Computed values

C on Hf's site near the interface of monoclinic HfO2(001) on amorphous SiO2, 0.4 Å into the monoclinic HfO2 from interface 2, at a site bonded to 7 O by HSE06 (remark: one site in one model; a metastable level; includes a wider rearrangement of the stack; this method missed its lab check) → vertical level above the valence band of monoclinic HfO2, charge -1 to 0 4.16 eV, lattice relaxation energy following the vertical -1 → 0 transition 1.32 eV, 1D configuration coordinate offset ΔQ, charge states 0/-1 4.5 amu^½ Å